DFT results

According to LDA, Fe substituting for Mn in MnRu2Sb [Fm-3m] (1 in 8) has a density of states within about 0.4 eV of the Fermi energy of 0.653 states/eV per atom, a degree of spin polarisation around EF of 54.05 %, a total spin magnetic moment of the cell of 32.31 μ_B and a maximum atom-resolved spin moment of 3.322 μ_B.